{"formula": "pre-reaction complex of the gas-phase ligand exchange MoCl5 + SiH(CH3)3 → MoHCl4 + SiCl(CH3)3", "case": "multiplicity: doublet", "xc": "ωB97X-D3(BJ)", "Mo–Cl distance (bond broken in the reaction) [Å]": 2.29, "Mayer bond order of the reaction's scissile Mo–Cl bond": 1.08, "Si–H distance (bond broken in the reaction) [Å]": 1.52, "Mayer bond order of the reaction's scissile Si–H bond": 0.57, "Mo–H distance (bond formed in the reaction) [Å]": 1.90, "Mayer bond order of the Mo–H bond formed in the reaction": 0.27}
{"formula": "gas-phase insertion reaction of SiF2 with MoOCl4 giving MoO(SiClF2)Cl3", "xc": "ωB97X-D3(BJ)", "first reactant's reacting Mo–Cl bond length [Å]": 2.27, "Mayer bond order (MBO) of the reactive Mo–Cl bond in the first reactant": 1.09, "Mo partial charge in the first reactant (Hirshfeld scheme) [e]": 0.82}
{"formula": "gas-phase reaction MoOCl4 + cyclo[CH2SiH2CH2SiH2] → MoO(CH2SiH2CH2SiH2Cl)Cl3", "case": "second reactant: a molecular model of a carbosilane ring of two Si; surface modeled: a low-k organosilicate", "xc": "ωB97X-D3(BJ)", "internuclear distance R(Mo-Cl) of the ruptured bond in the reaction product [Å]": 5.78, "product Mayer bond order for the broken molybdenum–chlorine bond": 0.00, "length of the new molybdenum–carbon bond in the reaction product [Å]": 2.14, "Mayer bond order of the product's new molybdenum–carbon bond": 0.97, "length of the new silicon–chlorine bond in the reaction product [Å]": 2.06, "Mayer bond order of the product's new silicon–chlorine bond": 1.10}
{"formula": "the gas-phase protolysis MoO2Br2 + HCl → MoO2BrCl + HBr", "xc": "ωB97X-D3(BJ)", "r_Mo–Cl (new bond in product 1) [Å]": 2.24, "Mayer bond order (MBO) of the newly formed Mo–Cl bond in the first product": 1.00, "Hirshfeld charge of Mo in the first product [e]": 0.86, "length of the newly formed H–Br bond in the second product [Å]": 1.42, "Mayer bond order of the second product's new hydrogen–bromine bond": 0.99}
{"formula": "entrance-channel complex of the gas-phase MoOCl4 + c-(OSiH2OSiH2) → MoO(OSiH2OSiH2Cl)Cl3 reaction", "case": "singlet; second reactant: a molecular model of a siloxane ring of two Si; surface modeled: silica", "xc": "ωB97X-D3(BJ)", "Mo–Cl distance (bond broken in the reaction) [Å]": 2.31, "Mayer bond order of the reaction's scissile Mo–Cl bond": 1.03, "Si–O distance (bond broken in the reaction) [Å]": 1.70, "Mayer bond order of the reaction's scissile Si–O bond": 0.86, "Mo–O distance (bond formed in the reaction) [Å]": 2.28, "Mayer bond order of the Mo–O bond formed in the reaction": 0.21}
{"formula": "gaseous MoCl2⁻", "case": "sextet, anion of: molybdenum dichloride", "xc": "ωB97X-D3(BJ)", "distance from central Mo to ligand Cl [Å]": 2.433, "bond angle ∠(Cl–Mo–Cl) [degrees]": 179}
{"formula": "gas-phase complex formed between MoCl4 and (CH3)3CNH2 before protolysis releases HCl and leaves Mo((CH3)3CNH)Cl3", "case": "2S+1 = 3", "xc": "ωB97X-D3(BJ)", "Mo–Cl distance (bond broken in the reaction) [Å]": 2.26, "Mayer bond order of the reaction's scissile Mo–Cl bond": 1.05, "H–N distance (bond broken in the reaction) [Å]": 1.02, "Mayer bond order of the reaction's scissile H–N bond": 0.95, "Mo–N distance (bond formed in the reaction) [Å]": 2.30, "Mayer bond order of the Mo–N bond formed in the reaction": 0.40}
{"formula": "pre-reaction complex for MoOCl4 + Si(O)(OSiH3)2 → MoO(OSiCl(OSiH3)2)Cl3 in the gas phase", "case": "singlet; second reactant: a molecular model of a silanone, which is an Si=O; surface modeled: silica", "xc": "ωB97X-D3(BJ)", "Mo–Cl distance (bond broken in the reaction) [Å]": 2.50, "Mayer bond order of the reaction's scissile Mo–Cl bond": 0.69, "Mo–O distance (bond formed in the reaction) [Å]": 4.33, "Mayer bond order of the Mo–O bond formed in the reaction": 0.00, "Si–Cl distance (bond formed in the reaction) [Å]": 2.24, "Mayer bond order of the Si–Cl bond formed in the reaction": 0.62}